| formula | space group | system | functional | result |
|---|---|---|---|---|
| Mg2LaAsS5 | P63/mmc, hexagonal | - | r2SCAN+rVV10 | magnetization M 0.00 μB per atom |
| Co2Rh | I4/mmm | (213) surface | DFT-r2SCAN | electron work function 4.60 eV |
| Ba3ZrO5 | Immm | - | DFT-r2SCAN | ρ_calc 5.94 g/cm3; E_hull (compound itself excluded from the hull) 59 meV per atom; cohesive energy of the solid 6.07 eV atom⁻¹ |
| MoNbAlO7 | P41, tetragonal | - | r2SCAN+rVV10 | magnetization M 0.00 μB per atom |
| Pd5CoSi2 | P-4, tetragonal | - | DFT-r2SCAN | compression modulus 177 GPa |
| IrBaO4 | P1, triclinic | - | DFT-r2SCAN | magnetization M 0.00 μB per atom |
| PtZnBaTe3 | Pnma, orthorhombic | - | DFT-r2SCAN | ρ_calc 6.55 g/cm3; E_hull (compound itself excluded from the hull) 133 meV per atom; cohesive energy of the solid 3.58 eV atom⁻¹ |
| YPtBi | F-43m | - | r2SCAN+rVV10 | average volume per atom 24.8 Å³ per atom |